anatase (TiO2), F_{i} diffusion, path: the lowest for long-range travel within one plane, charge +1 by hybrid DFT (HSE06) (remark: a rival form or path lies close; not checked against measurements) => minimum eigenvalue of ΔP_ij = P_ij(saddle) − ⟨P_ij(ground state)⟩, averaged over orientations, P being the elastic dipole tensor (positive for expansion) 0.3 eV, intermediate principal value of the saddle-point elastic dipole tensor relative to the orientation-averaged ground state (positive = expansive) 1.2 eV, largest principal value of the saddle-point elastic dipole tensor relative to the orientationally averaged ground-state dipole tensor (positive for lattice expansion) 4.4 eV
breaking of the Ga-Sb bond in a cluster model of GaSb, GaCl2(H2O)-SbH2, on reaction with HCl in the aqueous phase, 1 M pre-complexed etchant, +3 explicit H2O, new metal-ligand bond forms first by LC-ωPBE-D3(BJ)/SMD//B3LYP-D4 (remark: this method missed its lab check; the metal has fewer neighbors than in many solids, so may react far more easily than its film; the metal may hold too few waters; ωB97M-V's barriers on metals are below measured ones) => Gibbs energy of activation at 25 °C taken as the largest increase from the reactants or any preceding minimum 54.8 kJ mol⁻¹, log10 of the pseudo-first-order Eyring rate constant per bond in s⁻¹ at 25 °C and 1 mol/L preassociated etchant 3.2
gas-phase ion-pair formation e⁻ + Zn(OMe)2 → Zn(OMe)⁻ + OCH3⁺ (rearranged) + e⁻ by r2SCAN-D4//ωB97X-D3(BJ) (remark: not checked against measurements) => thermochemical threshold E_th(0 K) 9.14 eV
h-BN in P63/mmc, point defect v_{B}, at the measured lattice, charge -3, atom: N with 3 B at 1.42 to 1.66 Å, 1.9 Å from the defect by PBEsol ΔSCF on r2SCAN geometries (remark: such values missed their lab check) => N 1s core-electron binding energy shift (ΔCEBE) relative to the pristine lattice -3.87 eV
gaseous TiCpH2, name: (cyclopentadienyl)dihydridotitanium by binary-encounter-Bethe (BEB) theory on Hartree-Fock orbitals with an ωB97M-V threshold (remark: not checked against measurements; Hartree-Fock's electronic state may differ from DFT's) => k_ion (Maxwellian electrons, k_BT = 2 eV) 1.2e-15 m³/s, k_ion (Maxwellian electrons, k_BT = 3 eV) 6.5e-15 m³/s, k_ion (Maxwellian electrons, k_BT = 5 eV) 3.1e-14 m³/s, k_ion (Maxwellian electrons, k_BT = 10 eV) 1.3e-13 m³/s
adsorbed atomic O on GaN(10-10) with all top Ga sites OH-terminated and all top N sites H-terminated (one per site), coverage of 1.01 × 10¹⁴ cm⁻² by r2SCAN+rVV10 (remark: not checked against measurements; a bond of the surface opens) => adsorption energy (negative if bound) -2.25 eV, adsorption energy E_ads, with ½ E(O2) as the adsorbate reference 0.58 eV
H_i at the Si3N4/GaN interface for both polarities of GaN, 0.0 Å into the amorphous Si3N4 from interface 2, the N face, (000-1), of GaN against Si3N4, bonded to 1 N at charge +1, bonded to 1 N at charge -1 by hybrid DFT (HSE06) (remark: one site in one model; the defect moves or rebonds away from this site) => total spin moment in charge state +1 0.00 μ_B, nearest-neighbour distance of the H atom (H–N), q = +1 1.021 angstrom, IAO charge on the hydrogen atom (q = +1) 0.29 e
amorphous Al2O3 with 7.2 OH per nm², band of the O-H stretch of hydrogen-bonded OH bonded to two Al (one mode per cell), 1.1 nm² cell by r2SCAN+rVV10 (remark: such values missed their lab check in r2SCAN+rVV10; one small patch, and a learned potential made the glass; rough for a hydrogen-bonded group) => band position with Morse anharmonic correction 3190 cm^-1
isolated slab with 6 metal-atom layers built from bulk antipolar Pbca ZrO2 in the (100) orientation, indexed with a = 10.1 Å, b = 5.3 Å, c = 5.1 Å, coverage of 2 HCl per 27 Å² on each surface by HSE06 on r2SCAN+rVV10 geometries (remark: not checked against measurements; sensitive to the arrangement of H; the k-mesh can miss a band edge) => ionisation energy (mean of both faces) 8.67 eV, E_ea averaged over the two sides 4.08 eV, theoretical bandgap energy (counting any surface states) 4.6 eV
the aqueous cleavage of the Si-N bond of Si(NHSiH3)2(OH)-NHSiH3 (a cluster model of silicon nitride) by water (helped by H2SO4), 3 further explicit waters, etchant at 1 mol/L, its parts already together, associative path by LC-ωPBE-D3(BJ)/SMD//B3LYP-D4 (remark: this method missed its lab check) => ΔG(separated reactants → reactant complex) at 25 °C 11.5 kJ mol⁻¹, Gibbs free energy of the first transition state (Si-O bond formation) relative to the separated reactants at 25 °C 31.5 kJ mol⁻¹, G_rel of the 1st intermediate (adduct, T = 25 °C, referenced to separated reactants) 14.9 kJ mol⁻¹, G_rel of the 2nd TS (H transfer, 25 °C, reference: reactants at infinite separation) 25.5 kJ mol⁻¹, ΔG of the second intermediate vs. separated reactants (adduct, 25 °C) 17.8 kJ mol⁻¹, ΔG‡ of TS3 (step with 2 H transfers) with respect to the separated reactants at 25 °C 25.6 kJ mol⁻¹
reaction cyclo[CH2CHCHCHCHCH]* → C6H6* + H* on Si-terminated Mo5Si3(110) by harmonic transition-state theory on rev-vdW-DF2 (remark: this method missed its lab check on barriers) => decadic logarithm of the forward rate coefficient in s⁻¹ at 200 °C 5.3, decadic logarithm of the forward rate coefficient in s⁻¹ at 300 °C 6.7, decadic logarithm of the forward rate coefficient in s⁻¹ at 400 °C 7.7, log10 of the backward rate constant in site⁻¹ s⁻¹ at 300 °C and unit coverages 4.5
Ag2Te2O7 in Imma, geometry optimized at the r²SCAN level, axis convention a < c < b by DFT (PBEsol) (remark: it has a gap, or nearly one, in some functional, so may be no metal) => v_F (Fermi-surface average) 1.89 ×10⁵ m/s
extra Al atom in FSG dielectric (SiOF) (7% F), Fermi level in the centre of the gap by HSE06 on r2SCAN geometries (remark: not checked against measurements; the glass is a bond-switching model) => ground-state charge state 1 e
Lu3Pd2Ga9 in Immm, r2SCAN-relaxed structure, a < b < c by DFT (PBEsol) => ballistic conductance per unit area across the (111) plane 0.234 ×10¹⁵ S/m²
Rh in Fm-3m, freestanding (111) thin film (t = 1.1 nm), 5 atomic planes, ordered array of 8 O adatoms per nm² on the upper surface by DFT (r2SCAN) (remark: magnetic here, unlike the bulk, perhaps spuriously) => separation of atomic planes 1 and 2 from the top after relaxation 2.254 angstrom, separation of atomic planes 2 and 3 from the top after relaxation 2.194 angstrom, separation of atomic planes 3 and 4 from the top after relaxation 2.183 angstrom
the reaction Si2* → 2 Si* on Si-terminated TaSi2(10-12) by harmonic transition-state theory on RPBE//rev-vdW-DF2 (remark: the surface itself rearranges; the saddle has no imaginary mode on a rigid slab) => decadic logarithm of the forward rate coefficient in s⁻¹ at 200 °C 4.8, decadic logarithm of the forward rate coefficient in s⁻¹ at 300 °C 6.2, decadic logarithm of the forward rate coefficient in s⁻¹ at 400 °C 7.2